Computed values

Task: estimate the rev-vdW-DF2 with HSE06 band edges result for interstitial gold in cassiterite (SnO2) (with the pure elements as reservoirs) (remark: a lower state may be missing; not checked against measurements).
Answer: defect formation energy at mid-gap 4.30 eV and defect charge state q (E_F at midgap) 2 e

Task: estimate the r2SCAN meta-GGA result for S at the (11-24)[1-100] symmetric tilt grain boundary in hcp Ru (substituting on the most open Ru site, one solute atom per 0.65 nm²) (remark: this method missed its lab check).
Answer: E_seg relative to a substitutional site in bulk Ru (negative if bound) -1.21 eV

Q: What does PBEsol on HSE06 geometries give for Cr on Hf's site in monoclinic HfO2 in P21/c (charge 0, spin 1, about C1 symmetry, nucleus: O with 1 Cr at 1.81 Å and 2 Hf at 2.21 to 2.23 Å, 1.81 Å from the atom with the most spin) (remark: the sign means little, as η is near 1)?
A: The nuclear quadrupole coupling constant of ¹⁷O is -2.71 MHz.

Q: What does r2SCAN meta-GGA give for interstitial O at the coincidence interface of Si-terminated NiSi2(111) with Ti-terminated TiN(111) (one solute atom per 0.88 nm², matched at 7:12 surface cells, rotated by 10.9°, TiN strained by -2.8% and -2.8%) (remark: this method missed its lab check; an idealized interface, with no sites tried inside the TiN; the conductor would break within itself first)?
A: The ΔW_sep per solute atom (Rice-Wang), solute on the NiSi2 fracture surface, negative for embrittlement is 0.58 eV and the change in interfacial work of separation ΔW_sep per area, solute on the NiSi2 side after fracture is 0.11 J/m2.